DFT results

- Ta3VWCr in Imm2: GGA-PBEsol avg. distance from V to its 14 NNs 2.902 Å